According to hybrid DFT (HSE06), half-Heusler MgAuSn [F-43m] has a lowest q = 0 optical phonon frequency ν_opt (minus sign if imaginary) of 130.1 1/cm. According to DFT (r2SCAN), rhombohedral CdZn₃O₄ [R3m] ((112̄0) biaxial strain, ε = -0.8%) has a lowest q = 0 optical phonon frequency ν_opt (minus sign if imaginary) of 38.14 1/cm. At the CHGNet 0.3.0 (machine-learned potential) level, SrRh2As2 [I4/mmm] (+1.2% uniaxial strain along [001]) shows a lowest q = 0 optical phonon frequency ν_opt (minus sign if imaginary) of 60.13 1/cm. According to DFT (r2SCAN), rhombohedral Sr₂AsBr [R3̄m] ((0001) biaxial strain, ε = +2.4%) has a lowest q = 0 optical phonon frequency ν_opt (minus sign if imaginary) of 61.40 1/cm, an average electronic part of the relative permittivity of 5.060 and a direction-averaged n(0) of 2.249. At the DFT (PBEsol) level, tetragonal Rh₂MnAl [P4/mmm] shows a lowest q = 0 optical phonon frequency ν_opt (minus sign if imaginary) of 141.9 1/cm. According to DFT (PBEsol), hexagonal AuZn₅ [P6̄2m] (pressure: 10 GPa) has a lowest q = 0 optical phonon frequency ν_opt (minus sign if imaginary) of 104.5 1/cm. At the DFT (r2SCAN) level, cubic TiPtCu₄ [F4̄3m] (shear strain of +4.5% between the [110] and [001] directions) shows a lowest q = 0 optical phonon frequency ν_opt (minus sign if imaginary) of 69.26 1/cm. At the DFT (r2SCAN) level, trigonal Cu₂Ga₃ [P3̄m1] (keeping the Cu₂Al₃ lattice) shows a lowest q = 0 optical phonon frequency ν_opt (minus sign if imaginary) of 93.33 1/cm.